First-principles data

| Formula | Space group | Case | Method | Remark | Result |
|---|---|---|---|---|---|
| N on O's site in amorphous InGaZnO4 | - | charge 0, with N bonded to Ga at 1.90 Å, Zn at 1.91 Å, In at 2.12 Å | r²SCAN | a learned potential made the glass | net Bader charge of that nitrogen atom -1.13 e |
| amorphous SiO2 with 4.1 Si-CH3 per nm² | - | C atom (in a molecule with no bond to the surface; bonded to 2 H, C and Si) of intact adsorbed (3-aminopropyl)triethoxysilane, coverage 0.69 per nm² | r²SCAN on r²SCAN+rVV10 geometries | one small patch, and a learned potential made the glass | C Bader charge (ground state) -0.73 e; Bader charge on C in the core-hole state, including the charge of the hole -1.39 e; number of electrons gained by the adsorbate on core-hole formation from Bader analysis, which overestimates the charge transfer 0.06 |
| bare Ru(0001) | - | H2 adsorbed on a full inhibitor layer of bis(dimethylamino)dimethylsilane (bound by SiMe2(NMe2)2 → SiC6H17N2* + ½ H2; 1.9 per nm²), 1.57 nm² cell | RPBE//r²SCAN+rVV10 | r2SCAN+rVV10 missed its lab check on layers' densities and losses; the reference surface relaxed to a lower form | adsorption energy of the intact molecule, negative when bound 0.12 eV |
| monoclinic HfO2 | P21/c | C on O's site next to N on O's site, charge +1, on the O site with 3 Hf at 2.04 to 2.14 Å | r²SCAN | - | Bader charge on a single O atom at 3.9 Å from the defect centre -1.30 e; Bader charge on a single O atom at 4.3 Å from the defect centre -1.34 e |